r²SCAN run on monoclinic Pd3GaSn (P21/m) finished: interband imaginary permittivity ε″ at 3 eV = 10, interband imaginary permittivity ε″ at 5 eV = 7.7
r²SCAN run on tetragonal SmNiB4 (I4/mmm) finished: interband imaginary permittivity ε″ at 3 eV = 9.7, interband imaginary permittivity ε″ at 5 eV = 7.4
r²SCAN run on orthorhombic Sr2IrSi (Amm2) finished: interband imaginary permittivity ε″ at 3 eV = 8.3, interband imaginary permittivity ε″ at 5 eV = 4.0
r²SCAN run on hexagonal YZn5 (P6/mmm) finished: interband imaginary permittivity ε″ at 0.5 eV = 32, interband imaginary permittivity ε″ at 0.75 eV = 17, interband imaginary permittivity ε″ at 1 eV = 17, interband imaginary permittivity ε″ at 1.25 eV = 19, interband imaginary permittivity ε″ at 1.5 eV = 24, interband imaginary permittivity ε″ at 2 eV = 24
r²SCAN run on cubic BaPdZn3 (Pm-3m) finished: interband imaginary permittivity ε″ at 0.5 eV = 42, interband imaginary permittivity ε″ at 0.75 eV = 21, interband imaginary permittivity ε″ at 1 eV = 4.9, interband imaginary permittivity ε″ at 1.25 eV = 4.6, interband imaginary permittivity ε″ at 1.5 eV = 11, interband imaginary permittivity ε″ at 2 eV = 15
r²SCAN run on orthorhombic Sc2Co2In (Cmmm) finished: interband imaginary permittivity ε″ at 3 eV = 16, interband imaginary permittivity ε″ at 5 eV = 7.8
r²SCAN run on monoclinic Sr2Ru2Si2C (C2/m) finished: interband imaginary permittivity ε″ at 3 eV = 9.5, interband imaginary permittivity ε″ at 5 eV = 5.8
r²SCAN run on ZrNi2In5 (I4/mmm) finished: interband imaginary permittivity ε″ at 3 eV = 21, interband imaginary permittivity ε″ at 5 eV = 11